{"formula": "Ni3Si", "sg": "Pm-3m", "case": "Na migration by the interstitial mechanism", "xc": "PBEsol on r2SCAN geometries", "remark": "not checked against measurements", "migration energy for three-dimensional diffusion [eV]": 1.64, "formation energy of the highest transition state for Na migration, referenced to bulk Na [eV]": 7.91}
{"formula": "wurtzite AlN", "case": "substitutional Hf impurity at the Al site next to a substitutional Li impurity at the Al site (HfAl–LiAl), q = +1, S = 1, approx. Cs point group", "xc": "r2SCAN on HSE06 geometries", "total aluminum spin population [electrons]": 0.00, "total hafnium spin population [electrons]": 0.00, "total lithium spin population [electrons]": 0.08, "total nitrogen spin population [electrons]": 1.92}
{"formula": "ordered Mg0.25Zn0.75Se", "sg": "P-43m", "case": "Si interstitial defect (Si_{i}), ordered phase of the alloy", "xc": "r²SCAN", "Bader charge on Si for defect charge state q = +2 [e]": 0.72, "Bader charge on Si for defect charge state q = +1 [e]": 0.65, "Bader charge on Si for defect charge state q = 0 [e]": 0.38, "Bader charge on Si for defect charge state q = -1 [e]": 0.09}
{"formula": "zinc-blende InP", "sg": "F-43m", "case": "Sr on In's site, charge -1, no free-carrier scattering, 1e20 defects/cm³", "xc": "HSE06 (partly with r2SCAN force constants) + T-matrix and Boltzmann transport", "remark": "the same calculation in r2SCAN missed its lab check on dopants that give free carriers; the defect's scattering is probably a little low", "κ_L (300 K, defect IFC perturbation only) [W/(m·K)]": 23.6}
{"formula": "a-La2Hf2O7", "case": "reaction La-O + NH3 → La-NH2 + H-O of one molecule with one La-O bond, one typical site with d(La–O) = 2.57 Å, CN(attacked La) = 6 O, CN(leaving O) = 4 La, ∠La–O–La = 97°, 98° and 146° to this bond", "xc": "PBE0-D3(BJ) on r2SCAN+rVV10 geometries", "remark": "a learned potential made the glass; the attacked bond doesn't fully break", "computed product-state energy gap of the cell at the Gamma point [eV]": 5.21}
{"formula": "amorphous In-Zn-O with In:Zn = 5:1", "case": "O atom (of a hydroxyl; neighbours In at 2.23 Å (which has 6 O), In at 2.26 Å (5 O), In at 2.28 Å (5 O); H at 0.984 Å; 0.98 Å from the defect) at interstitial H (charge +1; as a hydroxyl; nearest metals In at 2.4 Å, In at 2.6 Å, Zn at 2.8 Å, In at 2.8 Å and In at 2.8 Å), broadened by 1 eV, energy scale aligned to the experimental peak of ZnO", "xc": "LAK with a full core hole on r2SCAN geometries", "remark": "not checked against measurements; a learned potential made the glass", "O K-edge σ_abs at peak 1 of 2 [Mb]": 1.44, "O K-edge XANES peak height (absolute cross section, 2nd of 2 peaks) [Mb]": 0.84}
{"formula": "amorphous 2:3:1 indium-gallium-zinc oxide", "case": "Ga atom (bonded to 4 O at 1.83 to 1.89 Å) (the lower in coupling of 2 such), quenched sample no. 7, free of defects", "xc": "r2SCAN with semicore states", "remark": "such values missed their lab check; a learned potential made the glass", "⁷¹Ga quadrupole coupling constant (C_Q) [MHz]": 17.8}
{"formula": "equilibrium [Ge(OH)5]⁻ + C4H6O5 ⇌ [Ge(C4H4O5)(OH)3]⁻ + 2 H2O in aqueous solution", "case": "ligand, in any protonation state: L-malate", "xc": "ωB97M-V/C-PCM//B3LYP-D4 with no outer waters", "remark": "not checked against measurements, and ωB97M-V/SMD's mean absolute error on binding constants is 9.3 log units", "base-10 logarithm of the equilibrium constant at 25 °C": 13.6}
{"formula": "3C-SiC:S (F-43m, 1.56% of Si sites, [S] = 7.6×10²⁰ cm⁻³)", "case": "neutral impurities periodically arranged on sites of -43m symmetry, undoped crystal's r2SCAN cell dimensions, no spin-orbit interaction", "xc": "TASK on r2SCAN geometries", "remark": "not checked against measurements; another form is close in energy, and other methods may prefer it", "band velocity at the Fermi surface normalized to the undoped band's (corrected for the dopant array's band folding)": 0.94, "unfolded spectral weight at the Fermi level [%]": 83, "S-projected weight of the band at E_F [%]": 12, "band weight on replaced host atom (undoped, at FS) [%]": 1.1}
{"formula": "reconstructed F-terminated a-Al2O3 surface", "case": "recoil ejection of AlF from the surface, outward-normal kick to the whole AlF group incl. shared ligands, 4 Al-O, 1 Al-F and 1 F-Al bonds to the surface, Al 2.99 Å below the highest atom, 1.11 nm² cell, 0 K", "xc": "r²SCAN", "remark": "a learned potential made the glass", "pre-recoil average Bader net charge of the aluminum atoms bonded to it [e]": 2.51, "pre-recoil average Bader net charge of the fluorine atoms bonded to it [e]": -0.89, "pre-recoil average Bader net charge of the oxygen atoms bonded to it [e]": -1.65}
{"formula": "periclase (MgO)", "case": "substitutional B impurity at the Mg site next to a substitutional Li impurity at the Mg site (BMg–LiMg), charge -1, spin 1/2, about Cs symmetry, nucleus: O with 5 Mg at 1.96 to 2.05 Å, 2.75 Å from the atom with the most spin", "xc": "HSE", "a_iso(¹⁷O) [MHz]": -45.6, "anisotropic ¹⁷O hyperfine coupling constant b (A∥ = a + 2b) [MHz]": -4.72, "¹⁷O quadrupolar coupling constant C_Q [MHz]": 1.60, "η": 0.13, "net unpaired spin inside the atomic Voronoi polyhedron [electrons]": 0.043, "integrated s spin density inside the atomic PAW sphere [electrons]": 0.005}
{"formula": "interfacial diffusion of Ti at the Rh(111)/α-Al2O3(0001) coincidence interface with Al termination", "case": "lattices matched 3:1 by surface cells, in-plane rotation 30°, Al2O3 lattice strained to fit by -2.2% and -2.2%", "xc": "r²SCAN", "remark": "this method missed its lab check; an idealized interface; the cell's two interfaces act on each other across the thin layer", "energy of substitutional Ti relative to the lowest-energy Ti configuration there [eV]": 0.00}
{"formula": "interstitial Ga atom in the vicinity of the a-Al2O3/a-InGaZn4O7 interface", "case": "4.6 Å into the amorphous Al2O3 from interface 2, bonded to 4 O at charge +3, bonded to 1 O at charge +1, Fermi level at the VBM of amorphous InGaZn4O7, against α-Ga", "xc": "HSE", "remark": "one site in one model; a hybrid's energy for a metal is a doubtful reference; not checked against measurements", "defect formation energy in charge state +2 [eV]": -3.44, "defect formation energy in charge state +1 [eV]": -1.02}
{"formula": "amorphous 3:2:1 indium-gallium-zinc oxide", "case": "O atom (bonded to 2 In and 1 Ga; 3.76 Å from the defect) at interstitial H (charge -1; as H on metal; nearest metals Ga at 1.7 Å, Ga at 1.9 Å, Ga at 2.8 Å, Ga at 2.9 Å and In at 3.3 Å)", "xc": "HSE06 on r2SCAN geometries", "remark": "such values missed their lab check; a learned potential made the glass; usually not the lowest form at this charge", "C_Q (e²qQ/h) of ¹⁷O [MHz]": 6.03}
{"formula": "α-cristobalite SiO2(101) with 4.9 NH2 per nm²", "case": "etch step (*O)SiF3 + H2O(g) → *OH + SiF3(OH)(g) (H2O breaking the last Si-O back bond; once the site has reacted with 2 HF), 1.63 nm² cell", "xc": "transition-state theory on HSE06-D3(BJ)//r2SCAN+rVV10 with a CCSD(T) cluster correction", "remark": "r2SCAN+rVV10 missed its lab check on barriers; the surface is metastable, as it has a lower form", "log10 of the elementary-step rate per free surface site in s⁻¹ from the gas at p = 1 Torr and T = 25 °C": -14.2, "log10 of the elementary-step rate per free surface site in s⁻¹ from the gas at p = 1 Torr and T = 250 °C": -7.6, "log10 of the elementary-step rate per free surface site in s⁻¹ from the gas at p = 1 Torr and T = 600 °C": -4.0, "base-10 logarithm of the first-order rate constant in s⁻¹ for reaction of the adsorbed reactant at 25 °C": -8.7, "base-10 logarithm of the first-order rate constant in s⁻¹ for reaction of the adsorbed reactant at 250 °C": 0.6, "base-10 logarithm of the first-order rate constant in s⁻¹ for reaction of the adsorbed reactant at 600 °C": 5.5}
{"formula": "Ge(100)-(2×1):H,OH with one of each on every dimer and all OH along the same edge of the row", "case": "surface O atom (bonded to Ge, and to Ti of the adsorbate; 0.1 Å above the adsorbate-free surface's top heavy atom) beside the adsorbed product of the step O-H* + Ti(OiPr)4 → O-Ti(OiPr)3* + iPrOH, surface concentration Γ = 0.78 nm⁻²", "xc": "HSE06 ΔSCF on r2SCAN+rVV10 geometries", "remark": "its lab check passed, but had no case like this; the product may have lower forms", "O 1s binding energy (referenced to the vacuum level of the adsorbate-free surface, calibrated to one measured line) [eV]": 534.99}
{"formula": "Rh(acac)(CO)2 coadsorbed with preadsorbed H (11.2 per nm²) on Rh(211)", "case": "1.78 nm² cell, acac: acetylacetonate", "xc": "rev-vdW-DF2", "adsorbate net charge from Bader charge analysis [e]": -0.51, "Δφ on adsorption [eV]": -0.41, "wavenumber of the stiffest harmonic adsorbate mode [1/cm]": 3075}
{"formula": "rhombohedral Bi2Se3", "sg": "R-3m", "case": "substitutional Sb impurity at the Se site (SbSe), Wyckoff position 6c, coordinated by 3 Bi at an average distance of 2.85 Å", "xc": "r2SCAN+rVV10", "Bader charge on Sb for defect charge state q = +5 [e]": 0.91, "Bader charge on Sb for defect charge state q = -1 [e]": -0.13}
{"formula": "structurally reorganized variant of NH2- and NH-bearing amorphous Si3N4", "case": "one impact of a neutral 35 eV Ar atom, incident along the normal, aimed at a point 0.1 Å from the highest Si atom, on a line that passes 0.60 Å from H 0.7 Å above the top and 0.66 Å from N at the top, slab at 0 K", "xc": "r2SCAN molecular dynamics", "remark": "not checked against measurements; one trajectory, not a mean; a learned potential made the glass", "outgoing angle of the reflected argon atom with respect to the surface normal [degrees]": 20, "θ_scat of reflected Ar (measured from the incident direction) [degrees]": 160}
{"formula": "reaction H2O + Ge(OH)2(GeH3)(OGeH3) → GeH3(OH) + Ge(OH)3(GeH3) in aqueous solution", "case": "1 M undissociated species in pure water, implicit solvent only", "xc": "ωB97M-V/SMD//B3LYP-D4", "remark": "checked against only a few measurements", "Δ_rG(25 °C) [kJ mol⁻¹]": -4.4, "change in electronic energy on reaction [kJ mol⁻¹]": 12.0}
{"formula": "near-interface C dangling bond backed by three Si, SiO2 on the polar faces of 4H-SiC, model 3", "case": "0.7 Å into the 4H-SiC from interface 2, the C face, (000-1), of 4H-SiC against SiO2, total charge 0, reaction: C-H → bare C + H in a nearby bond", "xc": "r2SCAN + harmonic transition-state theory", "remark": "one path at one site in one model; the bonds that change differ from those named; only H's modes are counted; no tunnelling; the same calculation in HSE06 missed its lab check", "KIE (k_H/k_D) of the forward reaction at 125 °C": 3.4, "KIE (k_H/k_D) of the forward reaction at 400 °C": 2.2, "k_H/k_D for the reverse reaction at 125 °C": 3.2, "k_H/k_D for the reverse reaction at 400 °C": 2.1}
{"formula": "aluminum-doped tetragonal HfO2 (space group P42/nmc) with Al on 12.5% of its cation sites and compensating vacancies on 3.12% of its O sites", "case": "coherent with the (001) plane of the polar phase at +2% biaxial strain, in its own most stable orientation, one SQS supercell (Hf28Al4O62)", "xc": "HSE06 on r2SCAN+rVV10 geometries", "remark": "not checked against measurements; a more distorted form of the stress-free polar phase is lower; the tetragonal cell is distorted, and is tetragonal only on average", "energy of the highest filled state with respect to the polar Pca2_1 film's, with the anions as the alignment reference [eV]": -0.09, "ΔE_CBM vs polar Pca21 film (anion alignment) [eV]": 0.28}
{"formula": "ScCl3 on Al/Sc-terminated Al3Sc(111) with 8.6 preadsorbed CH3 per nm²", "case": "slab cell with a surface area of 1.16 nm²", "xc": "optB88-vdW//rev-vdW-DF2", "remark": "the same calculation in rev-vdW-DF2 missed its lab check on clean surfaces; the layer rearranges into a higher form than its reference, and a lower one may exist", "binding energy to the surface (negative if bound) [eV]": -1.67}
{"formula": "amorphous HfO2 on amorphous In2O3", "case": "In atom (bonded to 6 O at 2.09 to 2.21 Å; 3.2 Å from the defect's centre; 2.2 Å into the amorphous In2O3 from the interface) at an In vacancy with added 3 H (charge +2; 3.5 Å into the amorphous In2O3 from the interface) in a stack", "xc": "PBEsol ΔSCF on HSE06 geometries", "remark": "atoms' shifts narrowly missed their lab check; one small model of the interface; includes a wider rearrangement of the stack", "In 3d BE shift (reference: mean peak position inside the amorphous In2O3, defect absent) [eV]": -0.10, "initial-state contribution to the In 3d core-level shift relative to the mean line position inside defect-free amorphous In2O3 [eV]": -0.21, "In 3d CLS, screening part (ref. mean line inside defect-free a-In2O3) [eV]": 0.11}